DFT results

Hf6CoSn2 [P-62m] by r²SCAN => formation energy per atom -0.38 eV per atom
Nb6Ni8Be15 [Fm-3m] by r²SCAN => formation energy per atom -0.40 eV per atom